Calculated properties

At the r2SCAN+rVV10 level, orthorhombic germanium monoselenide (uniaxial strain ∥ [010]: +0.5%) shows a lowest optical phonon at the zone centre (negative if imaginary) of 32.91 cm⁻¹.
At the DFT-PBEsol level, Ag2S3SeSiSr (space group P1, No. 1) shows a lowest optical phonon at the zone centre (negative if imaginary) of 43.41 cm⁻¹.
At the DFT-r2SCAN level, ordered In0.25Ga0.75P0.25Sb0.75 (space group P3m1, No. 156) (uniaxial strain ∥ [1-100]: -1%) shows a lowest optical phonon at the zone centre (negative if imaginary) of 33.00 cm⁻¹.
At the MACE-MPA-0 (machine-learned potential) level, C4SiTaZr2 (space group P3m1, No. 156) shows a lowest optical phonon at the zone centre (negative if imaginary) of 62.14 cm⁻¹.
According to r2SCAN+D3(BJ)-ATM, ordered Mg0.5Cd0.25Zn0.25O (space group P-42m, No. 111) has a lowest optical phonon at the zone centre (negative if imaginary) of 110.0 cm⁻¹, a mean electronic relative permittivity of 3.678 and a long-wavelength refractive index (mean over directions) of 1.918.
According to DFT-HSE06, MgCd2Hg2Se5 (space group I-4m2) (-3.6% uniaxial strain along [110], other dimensions held) has a lowest optical phonon at the zone centre (negative if imaginary) of 18.76 cm⁻¹.
At the DFT-PBEsol level, Ge3O2Se4 (space group P1, No. 1) shows a lowest optical phonon at the zone centre (negative if imaginary) of 42.51 cm⁻¹, a mean electronic relative permittivity of 8.132 and a long-wavelength refractive index (mean over directions) of 2.852.
According to DFT-r2SCAN, Ba2LaO6Ru (space group R-3, No. 148) (+1.5% biaxial strain in (0001), no Poisson relaxation) (remark: not the ground state) has a lowest optical phonon at the zone centre (negative if imaginary) of 56.38 cm⁻¹.
According to DFT-PBEsol, Al2GaN3 (space group P4/nmm, No. 129) ((110) plane strained biaxially by -1.2%) has a lowest optical phonon at the zone centre (negative if imaginary) of 144.2 cm⁻¹, a mean lattice thermal conductivity at 300 K of 22.48 W/(m K), a lattice thermal conductivity across the c axis at 300 K of 25.48 W/(m K), a lattice thermal conductivity along the c axis at 300 K of 16.49 W/(m K) and a mean lattice thermal conductivity at 300 K with a single isotope of each element of 22.60 W/(m K).
At the DFT-r2SCAN level, LaRu2Ge2 (space group I4/mmm) (on the lattice of LaCo2Ge2) shows a lowest optical phonon at the zone centre (negative if imaginary) of 125.7 cm⁻¹.
At the DFT-HSE06 level, Al2Nb (space group P6/mmm, No. 191) shows a lowest optical phonon at the zone centre (negative if imaginary) of 116.0 cm⁻¹.
At the r2SCAN+D3(BJ)-ATM level, LaAgOSe (space group P4/nmm) (+2% uniaxial strain along [001]) shows a lowest optical phonon at the zone centre (negative if imaginary) of 40.41 cm⁻¹, a mean electronic relative permittivity of 6.711 and a long-wavelength refractive index (mean over directions) of 2.591.
At the DFT-PBEsol level, Al3NPAs (space group P3m1) shows a lowest optical phonon at the zone centre (negative if imaginary) of 74.44 cm⁻¹.
At the DFT-HSE06 level, RbMgCl3 (space group Pm-3m) (-0.5% biaxial strain in the (110) plane) shows a lowest optical phonon at the zone centre (negative if imaginary) of 67.19 cm⁻¹.
According to DFT-r2SCAN, ordered Sn0.75Ge0.25O2 (space group P-4m2, No. 115) (P = 2.5 GPa) has a lowest optical phonon at the zone centre (negative if imaginary) of 52.53 cm⁻¹, a mean electronic relative permittivity of 3.756, a long-wavelength refractive index (mean over directions) of 1.938 and a birefringence (extraordinary less ordinary index) of 0.021.
According to DFT-PBEsol, BaPd2Zn (space group R-3m, No. 166) has a lowest optical phonon at the zone centre (negative if imaginary) of 55.92 cm⁻¹, a resistivity from phonons at 300 K (in the basal plane) of 9.758 μΩ cm, a resistivity from phonons at 300 K (along c) of 26.96 μΩ cm, an electron-phonon coupling constant λ of 0.223 and an electrons' mean free path at 300 K of 13.72 nm.